| Compound | Symmetry | Case | Method | Remark | Result |
|---|---|---|---|---|---|
| α-quartz SiO2 | P3221 | C on Si's site next to P on Si's site, charge +1, C1 symmetry, local vibrational mode: the 4th highest of 4, in a phonon gap | r2SCAN | its lab check passed, but had no case like this | harmonic isotopic shift on replacing ¹⁶O with ¹⁸O at a site 1.57 Å from the defect's P -28.1 cm⁻¹ |
| Pca2₁ HfO<sub>2</sub> with 9.38% Pb on cation sites, compensated by vacancies on 4.69% of O sites | - | fully relaxed, one Hf<sub>29</sub>Pb<sub>3</sub>O<sub>61</sub> SQS, uniform shift-across (SA) switching path through Pbcm, O passing through the cation planes | HSE06 on r2SCAN+rVV10 geometries | not checked against measurements | transition-state energy for polarization switching, relative to the initial polar state 152.9 meV per formula unit |
| gas-phase dissociation InH2(NHtBu)⁻ → InH(NHtBu)⁻ + H | - | - | ωB97M-V//ωB97X-D3(BJ) | not checked against measurements | E<sub>diss</sub> at 0 K 1.86 eV |
| AuAl2 | Fm-3m | fluorite-type structure, in shear on (001) along [100], other stresses relaxed | r2SCAN | - | small-strain shear modulus 55 GPa |
| rutile TiO2 with 1 Ge for Ti in 8 formula units | - | (110) film at -2% biaxial strain, space group C2/m | LDA | not checked against measurements; for one orientation of the dopants | theoretical energy band gap 1.9 eV |
| gaseous InF(NH2)⁺ | - | singlet, cation of: amidofluoroindium | ωB97X-D3(BJ) | - | In-F internuclear distance 1.856 Å; In-N internuclear distance 1.938 Å; fluorine–indium–nitrogen angle 173 ° |
| bixbyite In2O3 | Ia-3 | C on O's site next to F on O's site, charge -1, atom: In with 1 C at 2.12 Å, 4 O at 2.12 to 2.32 Å and 1 F at 2.66 Å, 2.1 Å from the defect | HSE06 ΔSCF on r2SCAN geometries | such values missed their lab check, which had only other elements | ΔE<sub>B</sub>(In 3d) relative to the same site in the perfect lattice -0.93 eV; In 3d binding energy minus its site-averaged value in the defect-free lattice -0.91 eV |
| CaF<sub>2</sub> | No. 225 | CaF2-type, under pure shear stress on (001) along [100] | r2SCAN | - | strain normal to the shear plane at 1.4% shear strain 0.0 %; strain normal to the shear plane at 3.5% shear strain 0.0 %; strain normal to the shear plane at 7% shear strain 0.1 %; strain normal to the shear plane at 10.5% shear strain 0.1 %; strain normal to the shear plane at 14% shear strain 0.3 %; strain normal to the shear plane at 17.5% shear strain 0.5 % |
| interstitial H near the interface of pseudomorphic Si on Si0.75Ge0.25(001) | - | 8.2 Å into the Si0.75Ge0.25 from interface 1, bonded to 2 Si at charge +1, bonded to 1 Si at charge -1, Fermi level at the VBM of Si0.75Ge0.25, against H2 molecules | HISS | one site in one model; not checked against measurements | E<sub>f</sub> (q = +1) 0.84 eV; E<sub>f</sub> (q = 0) 1.83 eV; E<sub>f</sub> (q = -1) 2.39 eV |
| amorphous In-Ga-Zn oxide (In:Ga:Zn = 4:2:3) | - | O atom (bonded to 3 In; 3.12 Å from the defect) at interstitial H (charge -1; as H on metal; nearest metals In at 1.8 Å, In at 2.0 Å, Ga at 2.8 Å, Zn at 3.3 Å and Zn at 3.4 Å) | HSE06 on r2SCAN geometries | such values missed their lab check; a learned potential made the glass; usually not the lowest form at this charge; includes a lasting rearrangement of the glass | electric quadrupole coupling constant C_Q of the O-17 nucleus -3.44 MHz |
| (0001)-oriented wurtzite ZnO with a hydroxyl-terminated surface carrying 5.6 bridged OH groups/nm² | - | reaction MoO2Cl2 → MoO2Cl* + Cl*, surface cell area 1.08 nm², p = 10 Pa | transition-state theory on optB88-vdW//r2SCAN+rVV10 | r2SCAN+rVV10 missed its lab check on sticking probabilities; a higher saddle may lie on the way; a lower path may exist; other bonds change too; the polar slab has an unscreened field | log10(k<sub>rev</sub>/s⁻¹) at 250 °C 10.5 |
| surface reaction HI* + O* → OH* + I* on the Si-terminated NbSi<sub>2</sub>(10-12) surface | - | - | optB88-vdW//rev-vdW-DF2 | not checked against measurements; the surface itself rearranges | reaction energy with each species adsorbed separately -0.99 eV |
| gaseous BHPh | - | name: hydrido(phenyl)boron | ωB97M-V//ωB97X-D3(BJ) | not checked against measurements | adiabatic ionization energy (AIE) 6.35 eV |
| clean p(2×2)-reconstructed Si(100) surface with asymmetric dimers | - | band of the skeletal bend at N bonded to two C and Si (mixed with the motion of the slab's own bonds; skeletal bend at Si bonded to N and three Si; the lower in wavenumber of 2 such; one mode per cell) at the reacting site after the step Hf(NEtMe)4 → Hf(NEtMe)3* + NEtMe*, 1.2 nm² surface cell | PBEsol | the product may have lower forms; less sure, as it couples to atoms that were held | harmonic frequency 351 cm⁻¹ |
| amorphous InGaZnO_x (In/Ga/Zn molar ratio 4/1/1) | - | O atom (bonded to 1 In, 1 Ga and 1 Zn; 2.52 Å from the defect) at interstitial H (charge -1; as H on metal; nearest metals In at 1.9 Å, Zn at 2.0 Å, In at 2.0 Å, Ga at 3.2 Å and In at 3.5 Å) | HSE06 on r2SCAN geometries | such values missed their lab check; a learned potential made the glass; usually not the lowest form at this charge | electric quadrupole coupling constant C_Q of the O-17 nucleus 4.89 MHz |
| the gas-phase dissociative electron attachment e⁻ + TeHF → TeH⁻ + F | - | - | B2GP-PLYP-D3(BJ)//ωB97X-D3(BJ) | not checked against measurements | thermochemical threshold at 0 K 1.38 eV |